First-principles data

AcRuIrSi₂ (space group I-4m2, no. 119)
functional: r2SCAN
theoretical band gap: 0.0 eV

NaAgCa₂Br₆ (space group R3, no. 146)
functional: r2SCAN+rVV10
theoretical band gap: 3.8 eV